Simulation summary

[RPBE on r2SCAN geometries] tungsten carbide (WC) (space group P-6m2, hexagonal), Ta solute, Δμi ≤ 0 and vacancy E_f ≥ 0 as the only bounds on the rich limits, no limits from other compounds (remark: the same calculation in r2SCAN missed its lab check): activation energy for W-vacancy-mediated diffusion at equilibrium under W-rich conditions, referenced to the most stable site = 9.64 eV, C-rich equilibrium activation enthalpy of diffusion via V_W, with its most stable site as the zero of energy = 9.23 eV
[PBEsol] Ni2Al3 (space group P-3m1, trigonal), fluorine atoms randomly occupying nickel lattice sites, 6.0 defects per 100 lattice sites, i.e. 15% of the Ni sublattice (remark: many defects may have changed form on relaxing): root-mean-square displacement of atoms from their ideal lattice positions = 0.31 Å, maximum principal strain relative to the perfect crystal at equal volume, in any cell, ±2 percentage points = 0.5 %
[rev-vdW-DF2] TiN(111) capped by a complete O layer occupying the sites the next N layer would take, one O in three bearing H, band of the O-H stretch of hydrogen-bonded OH bonded to three Ti (the higher in wavenumber of 2 such; one mode per cell) at the reacting site after the step O-H* + MoO2Cl2 → O-MoO2Cl* + HCl, 0.9 nm² surface cell (remark: such values missed their lab check in r2SCAN+rVV10; an idealized termination; the product may have lower forms): harmonic normal-mode frequency = 3346 cm-1
[RPBE//rev-vdW-DF2] NiCp(NO) adsorbed on Ni/Si-terminated NiSi(111) precovered with 4.3 I per nm², supercell area of 1.16 nm² (remark: the same calculation in rev-vdW-DF2 missed its lab check on clean surfaces; the layer rearranges into a higher form than its reference, and a lower one may exist): adsorption energy E_ads (negative = bound) = 0.03 eV, ΔE_ads relative to the clean surface (positive = weaker adsorption) = 1.36 eV
[r2SCAN] 4H-SiC (space group P63mc), O on C's site next to interstitial H, on the hexagonal site of C, net spin 0 μB at charge +3 and 1 μB at charge +2 (remark: one charge is never the lowest (negative U); the pair isn't bound at some charges; one vibration describes it poorly; such barriers missed their lab check, and real ones can be far lower): Eb,p (classical, CC diagram, q = +2 before capture) = 0.01 eV, activation barrier for capture of a hole at charge +2, Marcus model = 0.01 eV
[r2SCAN] Cl diffusion along the Σ = 9 (221)[1-10] symmetric tilt boundary in body-centered cubic Mo (remark: this method missed its lab check): E_seg relative to the most stable bulk Mo site (negative = bound) = -2.41 eV
[HSE06 ΔSCF on r2SCAN+rVV10 geometries] α-cristobalite SiO2(101) with OSiMe3 and OH coverages of 2.4 and 2.4 nm⁻², C atom (in C5H2F6O2; bonded to 3 F and C; one of 2 alike) of reacted hexafluoroacetylacetone (enol) (turned into C6H5F6O2 (with CH3 from the slab, on Si)), surface coverage 0.61 nm⁻² (remark: not checked against measurements; one of several forms of this termination; other products may be lower): core-level C 1s binding-energy shift relative to C bonded to 3 F and C in gaseous Hhfac, a mean over 2 such atoms = -1.71 eV
[HSE06 on r2SCAN geometries] carbon (C) (space group Fd-3m, cubic), Lomer edge dislocation with an C interstitial, Burgers vector 1/2⟨110⟩, line along ⟨110⟩, glide plane (001), core structure: 5/7 ring, one defect per 10.1 Å of line (remark: not checked against measurements; the crystal between the cell's cores is strongly sheared): lowest-formation-energy charge state in the dislocation core, EF at midgap = 0.00 e, equilibrium charge state q in the bulk for EF = E_VBM + Eg/2 = 0.00 e, (+1/0) transition level above the bulk valence band maximum for the defect at the dislocation core = 0.61 eV, (0/-1) transition level above the bulk valence band maximum for the defect at the dislocation core = 3.05 eV, (-1/-2) transition level above the bulk valence band maximum for the defect at the dislocation core = 3.85 eV, charge transition level ε(+1/0) in the bulk, relative to the VBM = 1.13 eV